{"formula": "S substituting for Si at the (101) twin boundary in C54 TiSi2", "case": "1.24 solute atoms per nm², with a the shortest axis and c the longest", "xc": "r2SCAN", "remark": "not checked against measurements; the solute's site lies off the boundary plane", "E_seg (best site, relative to the matching site in bulk TiSi2, negative if bound) [eV]": 0.17}